Calculated properties

A freestanding 1.09 nm thick membrane with (112) surface orientation, made of niobium monophosphide (NbP) [I4_1md] (asymmetric slab of 10 atomic layers, ordered O adlayer of 3.4 atoms/nm² on the Nb-terminated top surface, T = 300 K, transport along [1-10]) was studied in PBEsol on rescaled r2SCAN geometries (remark: not checked against measurements; for the clean film: functionals differ widely on its moments), where its ratio to the clean film's ballistic conductance (along the same crystal direction) equals 0.556.